Calculations on ULi₆O₆ in R3̄m (+3% strain along [11̄00], no Poisson relaxation) with DD-RSH-CAM yield a theoretical VBM–CBM gap of 6.54 eV.
Calculations on Mg3HgZn2S6 in P1 (Cm order with 33% unlike pairs) with DFT-HSE06 yield a theoretical VBM–CBM gap of 2.87 eV.
Calculations on C₃H₅F₅NNb in Pna2₁ with HISS yield a theoretical VBM–CBM gap of 6.93 eV.
With optB86b-vdW, we obtain for Pd₃Fe₅Cr₂ in P2/m (remark: doubtful) a theoretical VBM–CBM gap of 0.00 eV.